DFT results

oxygen vacancy near the SiO2/Si(001) interface, 5.9 Å into the amorphous SiO2 from interface 1, total charge 0, reaction: Si-Si + HCl → Si-Cl + H-Si by HSE06 + transition-state theory with a kT/h prefactor (remark: one path at one site in one model; an end point may not be fully relaxed; may include a change elsewhere in the stack; not checked against measurements) => log10 of the ZPE-corrected forward rate constant in s⁻¹ at 125 °C -12.2, log10 of the ZPE-corrected forward rate constant in s⁻¹ at 400 °C -1.7, base-10 logarithm of the reverse rate constant (s⁻¹) including zero-point energy at 125 °C -5.6, base-10 logarithm of the reverse rate constant (s⁻¹) including zero-point energy at 400 °C 2.2